Simulation summary

Q: What does WC give for a (110)-oriented film of Ti-Fe-Ni compound Ti4FeNi (about 8 Å thick, with Cu for the outermost Fe)?
A: The E_vac − E_F is 3.7 eV.

Q: What does r2SCAN-L give for the In(Nb) defect in A15 Nb3Te (1 in 24)?
A: The density of states N(E) averaged over approximately E_F ± 0.4 eV is 0.610 states/eV per atom.

Q: What does DFT-HSE06 give for the (1 0 0) surface plane of Cs5H4Br (C2/m, #12) (13.2 Å film)?
A: The surface energy is 0.2 J/m^2.

Task: estimate the DFT-r2SCAN result for the In(Cr) (q = 0) defect in indium chromium oxide InCrO3 (R-3, #148) (40-atom cell, from the pure elements).
Answer: formation energy E_f 1.7 eV

Q: What does DFT-HSE06 give for a neutral Rb vacancy (10-fold site) in Rb2As3 (Fmmm) (30-atom cell) (remark: doubtful)?
A: The total spin magnetic moment of the cell is 0.000 μ_B and the largest local magnetic moment (spin contribution) is 0.000 μ_B.

Task: estimate the MGGAC result for the (10-10) surface plane of indium antimonide In3Sb2 (P-3m1, #164) (4.2 Å film) (remark: doubtful).
Answer: E_vac − E_F 4.4 eV

Task: estimate the DFT-HSE06 result for the Zn(Mg) (q = 0) defect (site 2 of 2) in ordered Mg0.75Zn0.25O (C2/c, #15) (32-atom cell, from the pure elements) (remark: doubtful: it includes the strain energy of another functional's geometry).
Answer: formation energy E_f 2.8 eV

Q: What does evGW@r2SCAN give for Cd3Zn3Te3SSe2 (Cm, #8)?
A: The calculated E_g is 1.5 eV.